According to transition-state theory on optB88-vdW//r2SCAN+rVV10, the reaction Hf(NMe2)4 → Hf(NMe2)3* + NMe2* (Hf(NMe2)4 = tetrakis(dimethylamido)hafnium) at a full inhibitor layer of (3-aminopropyl)triethoxysilane (bound by APTES → SiC7H18NO2* + C2H5O*; 1.3 per nm²) on clean (110) surface of tungsten (1.48 nm² cell, gas at 10 Pa) (remark: not checked against measurements; a product has no bond to the surface, and might desorb; an unconfirmed saddle; its electronic state is in doubt; the product can fall back, so it assumes a further step that takes 1 s; the reference layer relaxed to a lower form; with estimated vibrations) has a log10 of the net rate per site in s⁻¹ at 150 °C, for this reaction in the absence of competing ones of -31.2, a log10 of the net rate per site in s⁻¹ at 250 °C, for this reaction in the absence of competing ones of -26.6 and a log10 of the net rate per site in s⁻¹ at 350 °C, for this reaction in the absence of competing ones of -24.5.
According to transition-state theory on r2SCAN+rVV10, the reaction C6H4N3* + H2 → benzotriazole + H* at a full inhibitor layer of benzotriazole (bound by benzotriazole → C6H4N3* + ½ H2; 5.0 per nm²) on clean TiN (100) facet (1.78 nm² cell, gas at 10 Pa) (remark: this method missed its lab check on layers' densities and losses; the loss may only thin the layer) has a log10 of the net rate per site in s⁻¹ at 150 °C, for this reaction in the absence of competing ones of -14.4, a log10 of the net rate per site in s⁻¹ at 250 °C, for this reaction in the absence of competing ones of -10.0, a log10 of the net rate per site in s⁻¹ at 350 °C, for this reaction in the absence of competing ones of -7.0 and a log10 of the net rate per site in s⁻¹ at 450 °C, for this reaction in the absence of competing ones of -4.9.